Calculated properties

Fe4RhGa5 (P4/mmm)
functional: PET-OMat-S (machine-learned potential)
lowest optical phonon at the zone centre (negative if imaginary): 66.72 cm⁻¹

Cd3In (Pm-3m)
functional: WC
lowest optical phonon at the zone centre (negative if imaginary): 64.35 cm⁻¹

NbCr3Al2C2 (P3m1)
functional: PET-OMat-S (machine-learned potential)
lowest optical phonon at the zone centre (negative if imaginary): 89.47 cm⁻¹

M-YTaO4
functional: DFT (PBEsol)
lowest optical phonon at the zone centre (negative if imaginary): 116.8 cm⁻¹
mean electronic relative permittivity: 4.735
long-wavelength refractive index (mean over directions): 2.176

ZrS2, sheet
functional: r2SCAN meta-GGA
lowest optical phonon at the zone centre (negative if imaginary): 158.7 cm⁻¹

Ba4SbO6 (R-3c)
functional: MACE-MPA-0 (machine-learned potential)
lowest optical phonon at the zone centre (negative if imaginary): -285.4 cm⁻¹

LiAlSn2O6 (Pmm2)
functional: SevenNet-l3i5 (machine-learned potential)
lowest optical phonon at the zone centre (negative if imaginary): -276.6 cm⁻¹

Sc3VC2P2 (P-3m1)
functional: PET-MAD-S 1.6 (machine-learned potential)
lowest optical phonon at the zone centre (negative if imaginary): 72.73 cm⁻¹

C26H26S2 (P-1), pressure: 2 GPa
functional: r²SCAN+D3(BJ)
lowest optical phonon at the zone centre (negative if imaginary): 70.67 cm⁻¹

C5H4N2Se2 (P21/m)
functional: rVV10
lowest optical phonon at the zone centre (negative if imaginary): -42.68 cm⁻¹

IrCuAl (Imma)
functional: PET-OMAD-S (machine-learned potential)
lowest optical phonon at the zone centre (negative if imaginary): -62.80 cm⁻¹

RhNiAl2 (Fm-3m)
functional: DFT (PBEsol)
lowest optical phonon at the zone centre (negative if imaginary): 168.2 cm⁻¹